Computed values

GaAlF6 [C2/m]
functional: r²SCAN
optical dielectric constant: 1.92

GaSrLiH6 [F-43m, cubic]
functional: r2SCAN+rVV10
calculated density: 2.86 g/cc
energy relative to competing phases: 102 meV/atom
cohesive energy (E_coh): 2.57 eV per atom

NiTiK2H6 [P-3m1, trigonal]
functional: r2SCAN+rVV10
calculated E_gap: 0.67 eV

RhCa2H4 [I4/mmm, tetragonal]
functional: r²SCAN
net spin moment: 0.00 μB per atom

Pt2BaP2 [P4/mmm, tetragonal]
functional: r2SCAN+rVV10
net spin moment: 0.00 μB per atom

Ba2Po5Te [P4/mmm, tetragonal]
functional: r²SCAN
minimum plasma frequency over polarization directions: 6.32 eV
solar absorptance α_s (flat surface): 20 %
negative of the ratio of the real to the imaginary part of the permittivity at 633 nm: 4.97
reflectivity at 633 nm: 88 %
visible light transmittance of a film 10 nm thick: 79 %

antiperovskite InLa3N
functional: r²SCAN
phonon-limited resistivity at room temperature along the most conductive direction (r2SCAN): 40.15 μΩ-cm
resistivity ratio of the least conductive to the most conductive direction at the r2SCAN level: 1
electrical resistivity due to phonon scattering at 77 K, calculated with Ziman's formula and the r2SCAN functional: 6.85 μΩ-cm
phonon-limited (1/ρ)(dρ/dT) at room temperature from r2SCAN: 0.365 % per K
τ_Drude (300 K, r2SCAN): 12.8 fs
plasma energy ħω_p (r2SCAN): 3.08 eV

NaCa4 [P63/mmc]
functional: r2SCAN+rVV10
calculated E_gap: 0.00 eV

ZnSiP2 [P-4m2, tetragonal]
functional: r²SCAN
calculated density: 3.42 g/cc
energy relative to competing phases: 48 meV/atom
cohesive energy (E_coh): 3.58 eV per atom
experiment: ZnSiP2 (I-42d): density 3.39 g/cm³ (X-ray)

KLi2Cu3P2 [R-3m]
functional: r²SCAN
net spin moment: 0.00 μB per atom

Al3AsO6 [P-3, trigonal]
functional: HSE06
calculated minimum direct band gap: 6.03 eV

BaPdSi [P213]
functional: r²SCAN
plasma energy ħω_p (r2SCAN): 2.24 eV
r2SCAN resistivity of a square wire of width 8 nm at room temperature: 88.4 μΩ-cm
electrical resistivity due to phonon scattering at 77 K, calculated with Ziman's formula and the r2SCAN functional: 6.05 μΩ-cm
phonon-limited (1/ρ)(dρ/dT) at room temperature from r2SCAN: 0.37 % per K
Drude scattering time τ at room temperature: 25.1 fs
resistivity ratio of the least conductive to the most conductive direction at the r2SCAN level: 1